Simulation summary

Q: What does LAK give for the cubic Cu4 O1 S1(1 1 0) surface (space group P-43m) (t_film = 9.6 Å)?
A: The computed energy band gap is 0.28 eV.

Task: estimate the DFT-PBEsol result for Rh substituting for Cr in AuCr2GaO4 (space group C2/m) (under -1% of biaxial strain in the (001) plane (on the ordered crystal's own axes), 12.5% Rh) (remark: not the ground state).
Answer: cell length a 12.50 angstrom, unit-cell edge length b 2.898 angstrom, lattice parameter c 5.083 angstrom, ⟨dNN⟩ (dopant site, 6-fold coordination) 2.020 angstrom and atomic volume change ΔΩ/Ω0 0.482 %

Q: What does DFT (r2SCAN) give for a neutral vacant N site (site 1 of 2) in orthorhombic C1 Hf1 N2 Ti2 (space group Imm2) (30 atoms/cell)?
A: The average DOS within approximately ±0.4 eV of the Fermi level is 0.333 states/eV per atom.

Q: What does PBE+D3(BJ) give for monoclinic Bi2 Br1 I5 (space group Cm)?
A: The computed energy band gap is 2.17 eV.